First-principles data

Formula, System, Theory, Remark, O-H stretching mode frequency (harmonic) [cm⁻¹], O–H bond length [Å], Bader charge of the hydrogen atom [e]
interstitial H in amorphous In-Mg oxide (In:Mg = 5:1), "charge -1, as a hydroxyl whose O is bonded to In at 2.13 Å, In at 2.18 Å, In at 2.36 Å, with the next O 1.58 Å from H", r²SCAN, a learned potential made the glass; this method's wavenumbers just missed their lab check, 2861, 1.005, 0.62